DFT results

crystal	space group	case	method	result
Ga2Al2GeO8	C2/m	(001) surface, 22.9 Å film	DFT (PBEsol)	conduction band minimum below the vacuum level 5.29 eV
(112̄0)-oriented Al₃CuAg surface	No. 156	4.2 Å thick film	DFT (PBEsol)	E_vac − E_F 4.44 eV